{"compound": "BaPtTaO6", "space_group": "P312", "method": "DFT-HSE06", "calculated least direct gap [eV]": 0.99}
{"compound": "phosphorus pentafluoride (PF5)", "space_group": "I4/m", "method": "DFT-HSE06", "calculated least direct gap [eV]": 9.12, "calculated band gap with spin-orbit coupling [eV]": 8.98}
{"compound": "C30H40S8", "space_group": "P-1", "method": "DFT-HSE06", "calculated least direct gap [eV]": 2.30, "calculated band gap with spin-orbit coupling [eV]": 2.30}
{"compound": "Rb3Ba2PaS6", "space_group": "C2/m", "method": "DFT-HSE06", "calculated least direct gap [eV]": 3.36, "calculated band gap with spin-orbit coupling [eV]": 3.26, "calculated least direct gap with spin-orbit coupling [eV]": 3.26}
{"compound": "Li3CuS2", "space_group": "Ibam", "method": "DFT-HSE06", "calculated least direct gap [eV]": 3.10, "calculated band gap with spin-orbit coupling [eV]": 3.08}
{"compound": "ZnIn4P4S", "space_group": "R3m", "method": "DFT-HSE06", "calculated least direct gap [eV]": 1.38, "calculated band gap with spin-orbit coupling [eV]": 1.34}
{"compound": "Pr2(CN2)3", "space_group": "C2/m", "method": "DFT-HSE06", "remark": "4f levels left out", "calculated least direct gap [eV]": 3.67}
{"compound": "RbRu2(P2O7)2", "space_group": "P-1", "method": "DFT-HSE06", "calculated least direct gap [eV]": 1.09}